crystal, symmetry, case, method, result
Fe₂MnNi, Fm3̄m, on the lattice of Fe2MnPt, WC, total magnetic moment per atom 2.41 μB/atom
C₄H₇BrINSe₂, Cc, -, hybrid DFT (HSE06), calculated E_g^dir 3.400 eV